First-principles data

formula & case & method & remark & axial ⁹¹Zr hyperfine coupling b (A∥ = a + 2b) [MHz] \\
\hline
m-zirconium(IV) oxide & hydrogen–lanthanum defect pair (H$_\text{i}$–La$_\text{Zr}$), charge +1, spin 1/2, about C1 symmetry, nucleus: Zr with 7 O at 2.01 to 2.37 Å, 2.13 Å from the atom with the most spin & DD-PBE0 on HSE06 geometries & a lower, rearranged state exists; the isotropic part lacks core polarization & -1.24 \\